Task: estimate the spin-polarised G0W0@r2SCAN+U (with r2SCAN+U's spin-orbit coupling added) result for NiMg3O4 in R-3m (start: r²SCAN+U).
Answer: lowest unoccupied d level relative to the conduction band minimum from G₀W₀ on top of r²SCAN+U including spin-orbit coupling 0.00 eV

Task: estimate the spin-polarised G0W0@r2SCAN+U (with r2SCAN+U's spin-orbit coupling added) result for FeBaTeO6 in P312 (start: r²SCAN+U).
Answer: lowest unoccupied d level relative to the conduction band minimum from G₀W₀ on top of r²SCAN+U including spin-orbit coupling 1.15 eV